r²SCAN+rVV10 predicts that the reaction O-Al(iBu)2* + H2O → O-Al(iBu)(OH)* + isobutane (co-reactant's ligand exchange; following O-H* + Al(iBu)3 → O-Al(iBu)2* + isobutane; the grafted Al is bonded to one O and one OH of the surface) on α-cristobalite SiO2(101) slab with 4.9 single Si–OH groups per square nanometer of surface (periodic cell with a 1.63 nm² cross section) has a Al-O distance at the transition state (a bond that the reaction forms) of 1.83 Å, a H-O distance at the transition state (a bond that the reaction forms) of 1.42 Å, a H-C distance at the transition state (a bond that the reaction forms) of 1.41 Å, a O-H distance at the transition state (a bond that the reaction breaks, shorter of two) of 1.05 Å, a O-H distance at the transition state (a bond that the reaction breaks, longer of two) of 1.25 Å and a Al-C distance at the transition state (a bond that the reaction breaks) of 2.10 Å.